| crystal | space group | theory | principal refractive index at 589 nm (40° from a) | index of refraction at 589 nm along a principal axis tilted 44° from b | n (λ = 589 nm, E at 34° to c) |
|---|---|---|---|---|---|
| PbCuHF6 | P-1 | r²SCAN shifted to the HSE06 gap | 1.62 | 1.97 | 2.47 |